Calculations on an unsupported 8-cation-layer (011) slab cleaved from ferroelectric o-Hf0.5Zr0.5O2 (Pca21) (polar along c, Hf and Zr ordered in alternate layers, positive face with 2 adsorbed H2O minus 1 H⁺, negative face with 2 adsorbed H2O plus 1 H⁺, all per 37 Å²) with r2SCAN+rVV10 (remark: not checked against measurements) yield a mean bond distance from O to its 3 nearest-neighbor cations at the surface the polarization points away from of 2.09 Å, an average Bader charge of 3-fold cation-coordinated oxygen at the negatively polarized surface of -1.30 e, a d_avg(OH–cation) for 1-coordinate OH at the negative polar surface of 2.08 Å, a mean net charge from Bader analysis of OH with 1 cation neighbour on the polarisation's negative face of -0.69 e, a mean length of the bonds from OH to its 2 coordinating metal ions at the negative polar termination of 2.25 Å and an average Bader charge qB of OH bridging 2 cations on the negatively polarised face of -0.72 e. Calculations on a free-standing ZrO2 slab (parent phase: non-polar orthorhombic Pbcn, orientation: (100), cation layers: 6) (reference cell for hkl: 5.0 × 5.6 × 5.2 Å, adsorbate loading per face: 2 H2O per 29 Å²) with r2SCAN+rVV10 (remark: not checked against measurements; the Pbcn crystal isn't quite a minimum) yield a ⟨dM–O⟩ for surface μ_3-O of 2.15 Å, a Bader partial charge averaged over surface oxygen atoms bridging 3 cations of -1.32 e, an average M–OH bond length for surface OH coordinated to 2 cations of 2.26 Å and a mean Bader charge qB of surface OH species shared by 2 metal centres of -0.70 e. With r2SCAN+rVV10, we obtain for a freestanding HfO2 membrane with (100) faces and 8 cation layers, derived from the tetragonal P42/nmc polymorph (Miller indices based on a 3.6 × 3.6 × 5.2 Å unit cell, relaxed in-plane lattice constants, areas taken before relaxation, unpassivated) (remark: not checked against measurements; the film left that phase as it relaxed, and what it became depends on the search) a ⟨dM–O⟩ for surface μ_3-O of 2.12 Å and a Bader partial charge averaged over surface oxygen atoms bridging 3 cations of -1.31 e.